formula & method & VBO (film relative to the substrate) [eV] & CBO (film relative to the substrate) [eV] \\
\hline
film of SrHfO$_3$ (010) (Pnma) on SrZrO$_3$ (010) (Pnma) & r²SCAN+rVV10 with HSE06 band edges & 0.0993 & 0.538 \\
film of BaSe (100) (Fm-3m) on CdTe (100) (F-43m) & r²SCAN+rVV10 with HSE06 band edges & -0.830 & 0.546 \\
P21/c Pb2O3(100) on Pnma CaSnO3(001) & r²SCAN+rVV10 with HSE06 band edges & 1.78 & -0.441 \\
film of MgGeN$_2$ (010) (Pna2$_1$) on AlAs (110) (F-43m) & r²SCAN+rVV10 with HSE06 band edges & -1.72 & 0.463 \\
P63mc CdBr2(0001) [4H polytype] on P63/mmc MoTe2(0001) & r²SCAN+rVV10 with HSE06 band edges & -2.74 & -0.0632 \\
film of ZnS (100) (F-43m) on Ag$_2$ZnSnS$_4$ (001) (I-42m) & r²SCAN+rVV10 with HSE06 band edges & 0.382 & 2.46 \\
film of MgF$_2$ (100) (P4$_2$/mnm) on BN (110) (F-43m) & r²SCAN+rVV10 with HSE06 band edges & -5.41 & -1.57 \\
P-4m2 HgCdTe2(001) [zincblende (100)] on I4/mmm Sr4As2O(001) & r²SCAN+rVV10 with HSE06 band edges & 0.136 & -1.18 \\